Simulation summary

Formula	Space group	Theory	Remark	Energy of mixing from TiCo3 and TaCo3 in the Pm-3m structure [meV/atom]
TaTi2Co9	P-3m1	PBEsol+SOC	doubtful: it includes the strain energy of another functional's geometry	-8.929